DFT results

We ran r2SCAN+rVV10 on the etch step (*O)2Si(OH)2 + HF(g) + H2O(g) → (*O)SiF(OH)2 + *OH + H2O(g) (HF breaking the Si-O back bond, with H2O as the proton's relay) on amorphous SiO2 slab with an areal density of 4.1 OH per nm² (four-coordinate silicon site, initial bond distances to oxygen 1.60, 1.63, 1.64 and 1.64 Å, 1.45 nm² cell) (remark: one patch of a glass that a learned potential made; one site of one small amorphous model; the surface is metastable, as it has a lower form) and found that its Bader atomic charge of the reacting silicon atom in the transition-state structure is 3.35 e and its Bader atomic charge of the reacting fluorine atom in the transition-state structure is -0.85 e.
When the reaction Mo(CO)6 → MoC6O6(NH2)* (in which the surface's Si-N bond parts, with what it took from the surface in brackets) at a full inhibitor layer of methanesulfonic acid (bound by MeSO3H + NH2* → CH3SO3* + NH3; 3.4 per nm²) on a-Si3N4 with 4.3 NH2/nm² and 4.3 NH/nm² (A = 1.16 nm² per cell) is calculated with r2SCAN+rVV10 (remark: an unconfirmed saddle; one patch of a glass that a learned potential made; the slab has a lower form), the QTAIM charge of the reacting Si atom at the transition state is 3.18 e, the QTAIM charge of the reacting N atom at the transition state is -1.73 e, the QTAIM charge of the reacting C atom at the transition state is 0.95 e and the QTAIM charge of the reacting O atom at the transition state is -1.28 e.